Simulation summary

Si replacing Ga near the interface between an Al$_{2}$O$_{3}$ overlayer and cation-terminated In$_{0.5}$Ga$_{0.5}$As(001), depth 3.7 Å in In$_{0.5}$Ga$_{0.5}$As from interface 1, upper cation-terminated In$_{0.5}$Ga$_{0.5}$As(001)/Al$_{2}$O$_{3}$ interface / TASK (remark: one site in one model; shallow levels aren't counted) / lowest-energy charge state over the entire In$_{0.5}$Ga$_{0.5}$As bandgap: 1 e